First-principles data

1. Hf2 Ru1 [No. 164]: RPA@r²SCAN formation energy from the elements -0.32 eV/atom
2. Ag1 As1 Cs2 [No. 63]: PBEsol formation energy from the elements -0.37 eV/atom
3. ordered Hf<sub>0.5</sub>Ti<sub>0.5</sub>Ir<sub>3</sub> [No. 225]: PBEsol formation energy from the elements -0.73 eV/atom
4. ordered ZnSe<sub>0.8</sub>Te<sub>0.2</sub> [No. 160]: rSCAN (remark: doubtful: it includes the strain energy of another functional's geometry) formation energy from the elements -0.77 eV/atom
5. Au2 Mg1 Sr1 Zn2 [No. 164]: SCAN+rVV10 formation energy from the elements -0.67 eV/atom
6. Pt2 S6 Se1 Te1 Ti2 [No. 8]: LDA (remark: doubtful: it includes the strain energy of another functional's geometry) formation energy from the elements -0.87 eV/atom
7. As2 Mo1 [No. 187]: PBEsol formation energy from the elements -0.20 eV/atom
8. Cd3 Mg1 S2 Se2 [No. 35]: MACE-MPA-0 (machine-learned potential) formation energy from the elements -0.81 eV/atom
9. B1 Ba1 K1 O3 [No. 12]: SevenNet-0 (machine-learned potential) formation energy from the elements -2.52 eV/atom
10. Ni3 P4 Pd1 Ru4 [No. 215]: PBEsol formation energy from the elements -0.56 eV/atom
11. Sr2 Y1 [No. 166]: r²SCAN+SOC formation energy from the elements 0.21 eV/atom
12. Ba1 Cu1 Ga2 Zn1 [No. 119]: LDA formation energy from the elements -0.28 eV/atom
13. Be1 S4 Zn3 [No. 115]: r²SCAN+D4 formation energy from the elements -1.08 eV/atom
14. Ag3 Hf2 Ti1 Zr6 [No. 65]: PET-MAD-S 1.6 (machine-learned potential) formation energy from the elements -0.01 eV/atom
15. Ca3 Cu2 O5 [No. 71]: HSE06 formation energy from the elements -1.98 eV/atom
16. Al3B2As5 [Imm2]: PBEsol formation energy from the elements -0.13 eV/atom